We ran r²SCAN on Al diffusion along the coincidence interface of Ru(0001) with Ti-terminated TiN(111) (matched at 16:13 surface cells, rotated by 13.9°, TiN strained by 0.3% and 0.3%) (remark: this method missed its lab check; an idealized interface) and found that its E$_{m}$ of the substitutional Al–Ru vacancy pair along [2$\bar{1}$$\bar{1}$0] is 2.12 eV and its E$_{m}$ of the substitutional Al–Ru vacancy pair along [01$\bar{1}$0] is 2.12 eV.